{"formula": "Cd2Zn4Se3Te3", "sg": "P3m1", "xc": "r²SCAN", "cell length a [Å]": 4.270, "unit cell dimension c [Å]": 21.05}
{"formula": "AuPd", "sg": "R-3m, no. 166", "case": "neutral H interstitial (Hᵢ), 32-atom cell, Au-rich", "xc": "TPSS", "remark": "doubtful: it includes the strain energy of another functional's geometry", "E_form [eV]": 0.02}
{"formula": "HfTiGe2Si2", "sg": "F222", "xc": "r²SCAN", "cell length a [Å]": 5.008, "lattice parameter b [Å]": 8.608, "unit cell dimension c [Å]": 8.847}
{"formula": "RbCl", "sg": "Pm-3m, no. 221", "xc": "HSE06@PBE", "calculated E_g [eV]": 6.44, "observed": "RbCl (Fm-3m): band gap 8.29 eV"}